First-principles data

MgCrO$_{4}$ in No. 63 was studied in DD-r2SCANH, where its smallest vertical gap relative to the band gap E$_{g}$, both from DD-r2SCANH equals 0.09 eV.
Within DD-r2SCANH with spin-orbit coupling, Cd(C$_{6}$H$_{6}$PO$_{2}$)Cl·H$_{2}$O in No. 15 is found to have a smallest vertical gap relative to the band gap E$_{g}$, both from DD-r2SCANH of 0.14 eV.
zircon-type BiVO$_{4}$ was studied in DD-r2SCANH with spin-orbit coupling, where its smallest vertical gap relative to the band gap E$_{g}$, both from DD-r2SCANH equals 0.00 eV.
Within DD-r2SCANH with spin-orbit coupling, BaGe$_{6}$N$_{8}$ in No. 44 is found to have a smallest vertical gap relative to the band gap E$_{g}$, both from DD-r2SCANH of 0.38 eV.
Within DD-r2SCANH with spin-orbit coupling, ilmenite MgSnO$_{3}$ is found to have a smallest vertical gap relative to the band gap E$_{g}$, both from DD-r2SCANH of 0.20 eV.
Zn$_{2}$GaO$_{2}$N in No. 186 was studied in DD-r2SCANH with spin-orbit coupling, where its smallest vertical gap relative to the band gap E$_{g}$, both from DD-r2SCANH equals 0.00 eV.
InAl3P4 in P-43m was studied in DD-r2SCANH with spin-orbit coupling, where its smallest vertical gap relative to the band gap E$_{g}$, both from DD-r2SCANH equals 0.00 eV.
Within DD-r2SCANH, Li$_{3}$TbP$_{2}$ in No. 164 (remark: 4f levels left out) is found to have a smallest vertical gap relative to the band gap E$_{g}$, both from DD-r2SCANH of 0.94 eV.
Within DD-r2SCANH with spin-orbit coupling, MgSe$_{2}$O$_{5}$ in No. 60 is found to have a smallest vertical gap relative to the band gap E$_{g}$, both from DD-r2SCANH of 0.00 eV.
NaScTe$_{2}$ in No. 166 was studied in DD-r2SCANH with spin-orbit coupling, where its smallest vertical gap relative to the band gap E$_{g}$, both from DD-r2SCANH equals 0.61 eV.
Within DD-r2SCANH with spin-orbit coupling, Y2Te3 in Fddd is found to have a smallest vertical gap relative to the band gap E$_{g}$, both from DD-r2SCANH of 0.02 eV.
Within DD-r2SCANH with spin-orbit coupling, Cu$_{2}$ZnSiSe$_{2}$S$_{2}$ in No. 5 is found to have a smallest vertical gap relative to the band gap E$_{g}$, both from DD-r2SCANH of 0.00 eV.